| compound | symmetry | functional | volume per atom [A^3/atom] |
|---|---|---|---|
| Pb2CdTeO6 | #148 | r2SCAN+rVV10 | 13.9 |